First-principles data

Task: estimate the HSE06 ΔSCF on r²SCAN+rVV10 geometries result for a surface Hf atom (bonded to 4 O and 2 F, and to F of the adsorbate; 0.9 Å below the adsorbate-free surface's top heavy atom) beside intact adsorbed SiF4 on monoclinic HfO₂(001) after fluorination, with 7.6 F atoms/nm² in bridge sites (coverage 0.95 per nm²) (remark: its lab check passed, but had no case like this; one of several forms of this termination; the surface is metastable, as it has a lower form; at best metastable, as a reacted form is lower; less sure for a transition metal in a compound).
Answer: core-level Hf 4f7/2 binding-energy shift (relative to the substrate's own line) 0.42 eV

Task: estimate the r²SCAN ΔSCF on r²SCAN+rVV10 geometries result for a Hf atom (bonded to 4 I, and to 3 Si and 4 Ni of the surface) of intact adsorbed HfI4 on clean NiSi(010) surface (indexed in Pnma with b as the shortest axis) (coverage 0.89 per nm²) (remark: not checked against measurements; the thin slab distorts; the surface is metastable, as it has a lower form; partly dissociated, with a bond stretched by over 18%; at best metastable, as a reacted form is lower; less sure for a transition metal in a compound).
Answer: core-level Hf 4f7/2 binding-energy shift (relative to Hf bonded to 4 I in gaseous HfI4, after adding the adsorbate-free surface's work function) -3.16 eV, initial-state part of the Hf 4f7/2 shift (relative to Hf bonded to 4 I in gaseous HfI4, after adding the adsorbate-free surface's work function) -0.71 eV and final-state (screening) part of the Hf 4f7/2 shift (relative to Hf bonded to 4 I in gaseous HfI4, after adding the adsorbate-free surface's work function) -2.45 eV

Task: estimate the r²SCAN ΔSCF on r²SCAN+rVV10 geometries result for a Hf atom (bonded to 4 N, and to 2 Pt of the surface) of intact adsorbed Hf(NMe2)4 on bare (111)-oriented platinum surface (coverage 0.94 per nm²) (remark: not checked against measurements; less sure for a transition metal in a compound).
Answer: core-level Hf 4f7/2 binding-energy shift (relative to Hf bonded to 4 N in gaseous Hf(NMe2)4, after adding the adsorbate-free surface's work function) 0.77 eV, initial-state part of the Hf 4f7/2 shift (relative to Hf bonded to 4 N in gaseous Hf(NMe2)4, after adding the adsorbate-free surface's work function) 2.72 eV and final-state (screening) part of the Hf 4f7/2 shift (relative to Hf bonded to 4 N in gaseous Hf(NMe2)4, after adding the adsorbate-free surface's work function) -1.95 eV